Calculated properties

Within DFT-r2SCAN, trimagnesium diborate (Pnnm, orthorhombic) is found to have a bulk modulus K of 136 GPa. V2Ti (I4/mmm, tetragonal) was studied in DFT-PBEsol, where its net spin moment equals 0.0 μB per atom. GaFe14Mn (Pm-3m, cubic) (elements: metals) was studied in DFT-r2SCAN, where its minimum site-exchange energy of two unlike atoms equals -0.14 eV. Within r²SCAN+rVV10, ScCuSe2 (C2/m, monoclinic) is found to have a G of 35 GPa and an elastic modulus of 88 GPa. Within DFT-r2SCAN, a Vac_O^0 center in Mn3Cu2O8 (C2/m, monoclinic) is found to have a net moment change per monovacancy (ΔM_vac) of 0.00 μB. The (0 0 1) face of Rb3Br2Cl (I4/mmm, tetragonal) was studied in band alignment in G0W0 (on r²SCAN's bands), where its G0W0 ionization potential of the most stable surface equals 8.45 eV and its depth of the G0W0 quasiparticle conduction band edge below the vacuum level equals 0.90 eV. Within DFT-PBEsol, Pd5TbGe (P4/mmm, tetragonal) (elements: metals) is found to have a minimum site-exchange energy of two unlike atoms of 2.99 eV. Within DFT-r2SCAN, Sc4Se3S2 (C2/m) is found to have an E_form of -2.0 eV per atom. A neutral Mg vacancy in Mg3Ir2In2 (P63/mmc) (Mg-rich) was studied in DFT-r2SCAN, where its E_form equals 1.8 eV. The (110) surface of Ni2GaGe3 (C2221) (no spin) was studied in DFT-r2SCAN, where its vacuum work function equals 4.7 eV. Within DFT-HSE06, ZnTbCsSe3 (Cmcm, orthorhombic) (remark: 4f levels left out) is found to have a calculated electronic band gap of 3.0 eV. TcCd16Si15N32 (P1, triclinic) was studied in DFT-r2SCAN, where its volumetric mass density equals 5.97 g/cc, its E_compound − E_competing phases equals 57 meV per atom and its cohesive energy E_c equals 4.51 eV per atom. Within HSE06+D3, CdMg2Te3 (Cc, monoclinic) is found to have an E_form of -0.8 eV per atom. Within DFT-r2SCAN, the (0 1 3) face of Ta2N3 (P2_1/m, monoclinic) is found to have a vacuum work function of 4.3 eV. Within rev-vdW-DF2, the (0 1 0) face of NbSe5 (Cmcm, orthorhombic) is found to have a vacuum work function of 4.6 eV. Within DFT-r2SCAN, Zn2Ni5Si (Cmmm, orthorhombic) is found to have a net spin moment of 0.0 μB per atom. ordered Ag2MgIn0.125Ga0.875F7 (C2/m, monoclinic) was studied in DFT-HSE06, where its calculated electronic band gap equals 3.7 eV. The (1 0 -1) face of ordered Sn0.9375Ge0.0625H4 (P1, triclinic) was studied in r²SCAN+rVV10, where its surface energy per unit area equals 0.1 J/m2. Within r²SCAN+rVV10, CuHg2AlTe4 (I-42m) is found to have a calculated electronic band gap of 0.5 eV. calcium carbonate (P321, trigonal) was studied in DFT-HSE06, where its calculated electronic band gap equals 7.0 eV. Within HSE06+D3, MgBaTe2O7 (Ama2, orthorhombic) is found to have a net spin moment of 0.0 μB per atom. CsGeTaS5 (P-1) was studied in DFT-r2SCAN, where its volumetric mass density equals 4.11 g/cc, its E_compound − E_competing phases equals -14 meV per atom and its cohesive energy E_c equals 4.44 eV per atom. Experiment gives it a density of 4.363 g/cm³ (triclinic, calculated from X-ray cell). Zr6ZnN4 (P6_3/mmc, hexagonal) was studied in DFT-r2SCAN, where its atomic volume equals 15 Å³/atom. CuBi2CsS4 (Cmc2_1, orthorhombic) was studied in r²SCAN+rVV10, where its G equals 20 GPa and its elastic modulus equals 49 GPa. Within r²SCAN+rVV10, the (1 0 0) face of HgMg2Se3 (Cmc2_1, orthorhombic) is found to have a surface energy per unit area of 0.4 J/m2. CsY3O5 (Pnma) was studied in r²SCAN+rVV10, where its net spin moment equals 0.0 μB per atom. Within DFT-HSE06, Cu2Ga2TeSe3 (C2) is found to have a calculated E_g (direct) of 1.29 eV and a bandgap calculated with spin–orbit coupling (SOC) of 1.18 eV. Within r²SCAN+rVV10, the (10-11) face of InY3N2 (P6_3/mmc, hexagonal) is found to have a surface energy per unit area of 1.4 J/m2. The (0 1 0) face of CdAg4Ge2S7 (Cc, monoclinic) was studied in DFT-r2SCAN, where its r2SCAN energy change on adsorption of H2 without dissociation equals -0.07 eV. Within DFT-r2SCAN, the (001) surface of HfGe2 (Cmcm) is found to have a vacuum work function of 4.3 eV. Within DFT-r2SCAN, InZnAsTe (Pmn2_1, orthorhombic) is found to have a volumetric mass density of 5.57 g/cc, an E_compound − E_competing phases of 8 meV per atom and a cohesive energy E_c of 2.72 eV per atom. The (010) surface of Li4Co3Ti3O7(TeO6)(TeO3) (Cm) was studied in r²SCAN+U, where its ΔE_H* (anion site) equals -0.74 eV.